Simulation summary

## cubic Ti<sub>3</sub>InN<sub>4</sub> (space group Pm-3m)
SevenNet-l3i5 (machine-learned potential) results
ΔH<sub>f</sub>: -1.0 eV per atom

## orthorhombic TaMoPt<sub>2</sub> (space group Pmm2)
r²SCAN results
ΔH<sub>f</sub>: -0.5 eV per atom

## orthorhombic MnFeCo<sub>3</sub>Ni<sub>3</sub> (space group Pmm2)
PBEsol results
ΔH<sub>f</sub>: 0.0 eV per atom

## rhombohedral ZnSnN<sub>2</sub> (space group R3m)
MACE-MPA-0 (machine-learned potential) results
ΔH<sub>f</sub>: 0.1 eV per atom

## rhombohedral NiAg (space group R-3m)
PET-OMat-S (machine-learned potential) results
ΔH<sub>f</sub>: 0.3 eV per atom

## orthorhombic Mg<sub>2</sub>SnSe<sub>3</sub> (space group Immm)
PBE+D3(BJ) results
ΔH<sub>f</sub>: -0.9 eV per atom

## orthorhombic PtAg<sub>2</sub>H<sub>2</sub> (space group Immm)
PBE results
remark: doubtful: it includes the strain energy of another functional's geometry
ΔH<sub>f</sub>: 0.1 eV per atom

## tetragonal VTa<sub>2</sub>MoSi<sub>8</sub> (space group P4/mmm)
PBE results
ΔH<sub>f</sub>: -0.4 eV per atom

## orthorhombic SbB<sub>3</sub>N<sub>4</sub> (space group Imm2)
PET-OMAD-S (machine-learned potential) results
remark: doubtful: it includes the strain energy of another functional's geometry
ΔH<sub>f</sub>: 0.0 eV per atom

## trigonal HfPI (space group P3m1)
r2SCAN+rVV10 results
ΔH<sub>f</sub>: -1.0 eV per atom

## orthorhombic In<sub>3</sub>P<sub>2</sub>As (space group Pmm2)
PBEsol+D3(BJ) results
remark: doubtful: it includes the strain energy of another functional's geometry
ΔH<sub>f</sub>: -0.1 eV per atom

## rhombohedral KYSTe (space group R3m)
PET-OMat-S (machine-learned potential) results
ΔH<sub>f</sub>: -1.6 eV per atom

## orthorhombic ordered Cu<sub>2</sub>Ge<sub>0.5</sub>Si<sub>0.5</sub>Sb<sub>2</sub> (space group Amm2)
PBEsol results
ΔH<sub>f</sub>: 0.3 eV per atom

## HfO2 (space group Pca21)
revPBE results
ΔH<sub>f</sub>: -3.4 eV per atom
observed: HfO2 (phase not stated): formation enthalpy -1113.5 kJ/mol, or -3.8469 eV/atom (298 K)

## tetragonal ordered MgSn<sub>0.5</sub>Si<sub>0.5</sub>Sb<sub>2</sub> (space group I-4)
SCAN results
remark: doubtful: it includes the strain energy of another functional's geometry
ΔH<sub>f</sub>: -0.1 eV per atom

## tetragonal AsNbO<sub>4</sub> (space group P-4m2)
SevenNet-0 (machine-learned potential) results
ΔH<sub>f</sub>: -1.7 eV per atom

## PtNiAl4 (space group I422)
LDA results
remark: doubtful: it includes the strain energy of another functional's geometry
ΔH<sub>f</sub>: -0.6 eV per atom

## tetragonal ordered CdSe<sub>0.5</sub>Te<sub>0.5</sub> (space group P4/nmm), initial space group: Pmn21
rev-vdW-DF2 results
ΔH<sub>f</sub>: -0.4 eV per atom

## Ta2WGe6 (space group C222)
PET-MAD-S 1.6 (machine-learned potential) results
ΔH<sub>f</sub>: -0.1 eV per atom

## tetragonal Ti<sub>2</sub>PtCo (space group P4/mmm)
PBE results
ΔH<sub>f</sub>: -0.6 eV per atom

## orthorhombic ordered CdS<sub>0.5</sub>Se<sub>0.5</sub> (space group Pmc2<sub>1</sub>)
LAK results
remark: doubtful: it includes the strain energy of another functional's geometry
ΔH<sub>f</sub>: -0.9 eV per atom

## Mn<sub>2</sub>AlB<sub>2</sub> MAB phase (space group Cmmm)
PBEsol results
ΔH<sub>f</sub>: -0.5 eV per atom

## tetragonal ThCu<sub>4</sub>Al<sub>8</sub> (space group I4/mmm)
PET-OMat-S (machine-learned potential) results
ΔH<sub>f</sub>: -0.3 eV per atom

## tetragonal Ga<sub>2</sub>AlP<sub>2</sub>As (space group I-4m2)
PBEsol results
ΔH<sub>f</sub>: -0.4 eV per atom

## orthorhombic AlB<sub>5</sub>P<sub>6</sub> (space group Amm2)
PBE+D3(BJ) results
ΔH<sub>f</sub>: 0.2 eV per atom

## rhombohedral ordered In<sub>0.8</sub>Al<sub>0.2</sub>As<sub>0.4</sub>Sb<sub>0.6</sub> (space group R3m)
PBEsol results
ΔH<sub>f</sub>: -0.1 eV per atom

## trigonal InAgCu<sub>2</sub> (space group P-3m1)
PBEsol results
ΔH<sub>f</sub>: 0.2 eV per atom

## tetragonal AgBO<sub>2</sub> (space group I-42d)
MACE-MPA-0 (machine-learned potential) results
ΔH<sub>f</sub>: -1.5 eV per atom

## tetragonal Ca<sub>2</sub>TiSnO<sub>6</sub> (space group P4/mmm)
PBE results
ΔH<sub>f</sub>: -2.6 eV per atom

## tetragonal ZnSnPb<sub>2</sub>O<sub>4</sub> (space group I4mm)
r²SCAN results
remark: doubtful: it includes the strain energy of another functional's geometry
ΔH<sub>f</sub>: -1.3 eV per atom

## cubic Y<sub>4</sub>VGa<sub>12</sub> (space group Im-3m)
PBE results
ΔH<sub>f</sub>: -0.5 eV per atom

## hexagonal K<sub>5</sub>NaSe<sub>3</sub> (space group P-62m)
PBE results
ΔH<sub>f</sub>: -0.9 eV per atom